Simulation summary

With MACE-MPA-0 (machine-learned potential), we obtain for CsCrO2 (space group Fd-3m) a lowest zone-centre optic mode frequency (negative when imaginary) of -147.2 cm-1.
With MACE-MPA-0 (machine-learned potential), we obtain for CoPtNi3Al3 (space group P4mm) a lowest zone-centre optic mode frequency (negative when imaginary) of 83.64 cm-1.